DFT results

Rb3CuCl4 [Pmn21] by r²SCAN+rVV10 → minimum copper–chlorine bond distance d_min 2.23 Å, minimum rubidium–chlorine bond distance d_min 3.13 Å
ErCu4Au [F-43m] by r2SCAN → shortest Cu–Cu bond length 2.47 Å, minimum copper–gold bond distance d_min 2.91 Å, minimum erbium–copper bond distance d_min 2.91 Å
Na2CePuS4 [P2/m] by r2SCAN → minimum plutonium–sulfur bond distance d_min 2.82 Å, minimum cerium–sulfur bond distance d_min 2.85 Å, minimum sodium–sulfur bond distance d_min 2.95 Å
Ba5PBr5 [C2/m] by r²SCAN+rVV10 → minimum barium–phosphorus bond distance d_min 3.09 Å, minimum barium–bromine bond distance d_min 3.24 Å
Tl2ReOCl5 [I4mm] by r²SCAN+rVV10 → minimum rhenium–oxygen bond distance d_min 1.68 Å, minimum rhenium–chlorine bond distance d_min 2.38 Å, minimum thallium–chlorine bond distance d_min 3.33 Å
Sc6InP2S3 [C2/m] by r2SCAN → minimum scandium–sulfur bond distance d_min 2.55 Å, minimum scandium–phosphorus bond distance d_min 2.61 Å, minimum scandium–indium bond distance d_min 2.80 Å
AuBi2As [R-3m] by r²SCAN+rVV10 → minimum gold–bismuth bond distance d_min 2.93 Å, minimum bismuth–arsenic bond distance d_min 2.97 Å
Li5Cr2O8 [P-1] by r²SCAN+U → minimum chromium–oxygen bond distance d_min 1.65 Å, minimum lithium–oxygen bond distance d_min 1.92 Å
K2BaPuF8 [I-4m2] by r2SCAN → minimum plutonium–fluorine bond distance d_min 2.28 Å, minimum barium–fluorine bond distance d_min 2.65 Å, minimum potassium–fluorine bond distance d_min 2.68 Å
ordered Cs0.75Li0.25Br [Pnma] by r²SCAN+rVV10 → minimum lithium–bromine bond distance d_min 2.49 Å, minimum cesium–bromine bond distance d_min 3.45 Å
Ba4AgAu3 [Pm] by r2SCAN → minimum silver–gold bond distance d_min 3.00 Å, shortest Au–Au bond length 3.15 Å, minimum barium–gold bond distance d_min 3.39 Å
Li3PrSb2 [P-3m1] by r2SCAN → minimum lithium–antimony bond distance d_min 2.76 Å, shortest Li–Li bond length 2.87 Å, minimum praseodymium–antimony bond distance d_min 3.27 Å
orthorhombic perovskite NaVF3 by r²SCAN+U → minimum vanadium–fluorine bond distance d_min 2.08 Å, minimum sodium–fluorine bond distance d_min 2.27 Å
C6H8Na2O11S2 [P-1] by r²SCAN+rVV10 → minimum hydrogen–oxygen bond distance d_min 0.97 Å, minimum hydrogen–carbon bond distance d_min 1.08 Å, minimum carbon–oxygen bond distance d_min 1.35 Å, shortest C–C bond length 1.38 Å, minimum oxygen–sulfur bond distance d_min 1.45 Å, minimum sodium–oxygen bond distance d_min 2.23 Å
NiGaS2 [R3m] by r2SCAN → minimum nickel–sulfur bond distance d_min 2.18 Å, minimum gallium–sulfur bond distance d_min 2.24 Å
Cs2RbMgF6 [Fm-3m] by r2SCAN → minimum magnesium–fluorine bond distance d_min 1.97 Å, minimum rubidium–fluorine bond distance d_min 2.67 Å, minimum cesium–fluorine bond distance d_min 3.30 Å
Cs2Ac2NpS6 [C2/m] by r²SCAN+rVV10 → minimum neptunium–sulfur bond distance d_min 2.72 Å, minimum actinium–sulfur bond distance d_min 2.97 Å, minimum cesium–sulfur bond distance d_min 3.52 Å
Ca3Pd5Ga2 [P4/mbm] by r2SCAN → minimum palladium–gallium bond distance d_min 2.53 Å, minimum calcium–gallium bond distance d_min 2.90 Å, minimum calcium–palladium bond distance d_min 3.01 Å
NiHfBr6 [P-31c] by r²SCAN+U+rVV10 → minimum nickel–bromine bond distance d_min 2.57 Å, minimum hafnium–bromine bond distance d_min 2.61 Å
CsAuPaS3 [Cmcm] by r²SCAN+rVV10 → minimum gold–sulfur bond distance d_min 2.42 Å, minimum protactinium–sulfur bond distance d_min 2.75 Å, minimum cesium–sulfur bond distance d_min 3.50 Å
YMgIr [P-62m] by r2SCAN → minimum magnesium–iridium bond distance d_min 2.69 Å, minimum yttrium–iridium bond distance d_min 2.96 Å
Fr2MnI4 [P2_1/m] by r²SCAN+U+rVV10 → minimum manganese–iodine bond distance d_min 2.69 Å, minimum francium–iodine bond distance d_min 3.84 Å
CsFe(SeO3)(SeO4) [R32] by r²SCAN+U → minimum selenium–oxygen bond distance d_min 1.62 Å, minimum iron–oxygen bond distance d_min 1.96 Å, minimum cesium–oxygen bond distance d_min 3.20 Å
SrY2Mg9 [R-3m] by r2SCAN → shortest Mg–Mg bond length 3.00 Å, minimum yttrium–magnesium bond distance d_min 3.46 Å, minimum strontium–magnesium bond distance d_min 3.55 Å
C3H10Br3HgN [P2_1/c] by r²SCAN+rVV10 → minimum nitrogen–hydrogen bond distance d_min 1.03 Å, minimum hydrogen–carbon bond distance d_min 1.09 Å, minimum mercury–bromine bond distance d_min 2.57 Å
C6H6ClN3O2 [Pc] by r²SCAN+rVV10 → minimum hydrogen–nitrogen bond distance d_min 1.01 Å, minimum carbon–hydrogen bond distance d_min 1.08 Å, minimum carbon–oxygen bond distance d_min 1.22 Å, minimum carbon–nitrogen bond distance d_min 1.31 Å, shortest C–C bond length 1.38 Å, minimum carbon–chlorine bond distance d_min 1.74 Å
KCeZnTe3 [Cmcm] by r²SCAN+rVV10 → minimum zinc–tellurium bond distance d_min 2.64 Å, minimum cerium–tellurium bond distance d_min 3.18 Å, minimum potassium–tellurium bond distance d_min 3.54 Å
Ti2MnCu [Fm-3m] by r2SCAN → minimum titanium–copper bond distance d_min 2.60 Å, minimum titanium–manganese bond distance d_min 2.60 Å
TiIrPtGa [I-4m2] by r2SCAN → minimum iridium–gallium bond distance d_min 2.71 Å, minimum titanium–iridium bond distance d_min 2.71 Å, minimum titanium–platinum bond distance d_min 2.71 Å
C6H4BrNO2Pb [C2/c] by r²SCAN+rVV10 → minimum hydrogen–carbon bond distance d_min 1.08 Å, minimum carbon–oxygen bond distance d_min 1.26 Å, minimum nitrogen–carbon bond distance d_min 1.34 Å, shortest C–C bond length 1.38 Å, minimum lead–oxygen bond distance d_min 2.42 Å, minimum hydrogen–bromine bond distance d_min 2.66 Å
Cu3O2(AsF6) [C2/m] by r²SCAN+rVV10 → minimum arsenic–fluorine bond distance d_min 1.74 Å, minimum copper–oxygen bond distance d_min 1.76 Å
NiCo5Se12 [C2/m] by r²SCAN+rVV10 → minimum cobalt–selenium bond distance d_min 2.35 Å, minimum nickel–selenium bond distance d_min 2.37 Å